First-principles data

Within RPBE//rev-vdW-DF2, the reaction CHCO* → CH* + CO* on Al/Ru-terminated RuAl(110) is found to have an activation energy (Ea) relative to the adsorbed reactant state of 0.19 eV.